First-principles data

Sc4SbTe3 (space group I4/mmm) by r2SCAN+rVV10 -> Wulff shape elongation 1, particle flatness (Wulff model) 1.089, relative area of the most exposed facet family in the Wulff construction 60 %, average surface energy γ_avg of the Wulff particle 0.61 J/m², formation energy ΔEf for a 5 nm crystallite -1.135 eV per atom, sphericity of the equilibrium crystal shape 0.83
Ta3O6N (space group Cm) by r2SCAN+rVV10 -> heat of formation -2.83 eV per atom
TiVO4 (space group C2221) by r2SCAN+U -> theoretical min. direct gap 0.14 eV
BaMn3O6 (space group C2/m) by r2SCAN -> highest magnetic moment on any atom 3.23 μ_B, magnetic polarization J 0.00 T, energy of the lowest non-ferromagnetic order relative to the ferromagnetic state -53 meV per magnetic atom
NdOs2GeC (space group Cmcm) by r2SCAN -> crystal density 12.41 g/cm³, formation energy with respect to competing phases -6 meV/atom, electronic density of states at the Fermi level N(EF) 0.47 per eV per atom
Nb2PtSe7 (space group C2/m) by r2SCAN+D4 -> heat of formation -0.74 eV per atom
Na2TeO3 (sodium tellurate(IV)) (space group P21/c) by HSE06 -> heat of formation -1.49 eV per atom [expt.: formation enthalpy -1003 kJ/mol]
L10 iron palladium, face: (0 0 1) by r2SCAN -> surface energy of the most stable (001) termination 1.43 J/m², Φ_(001) (most stable termination) 4.63 eV